Computed values

CsCl-type RuSi, Au_Ru, site fraction 1/16
functional: DFT-r2SCAN
lattice constant a: 2.932 angstrom
mean distance between the dopant and its 8 nearest neighbours: 2.616 angstrom
relative change in volume per atom: 1.892 %

InGaAl4P6 (space group P3m1), neutral P vacancy (site 6 of 6), 36-atom cell
functional: DFT-HSE06
calculated max. energy gap near EF: 0.300 eV
calculated HOMO-LUMO gap: 0.000 eV
largest atomic spin magnetic moment: 0.069 Bohr magnetons

Mo₃Pb (space group Pm3̄n, #223)
functional: MACE-MPA-0 (machine-learned potential)
V/N: 17 Å3/atom

ordered V₃Sn₀.₅Ge₀.₅ (space group Pm3̄, #200), Si_Ge, site fraction 1/4
functional: DFT-r2SCAN
lattice constant a: 4.832 angstrom
mean distance between the dopant and its 12 nearest neighbours: 2.631 angstrom
relative change in volume per atom: -0.398 %

Rb₂CaThSe₄ (space group P2/m, #10), Ce_Th, site fraction 1/4
functional: r²SCAN0
calculated max. energy gap near EF: 2.894 eV
calculated HOMO-LUMO gap: 2.894 eV

NiCu₅Al₄ (space group P3m1, #156)
functional: DFT-PBEsol
lattice constant a: 2.656 angstrom
lattice constant c: 21.16 angstrom

(010)-oriented Mg₃PtPd surface (space group Cmcm, #63), 15.9-Å-thick slab
functional: DFT-PBEsol
surface energy σ: 0.7 J/m2

Zr₃SSe₄Te (space group P3m1, #156), Te_Se⁰ (site 3 of 4), pure-element reservoirs, 36-atom supercell
functional: HSE06+D3(BJ)
remark: doubtful: it includes the strain energy of another functional's geometry
E_f: 0.7 eV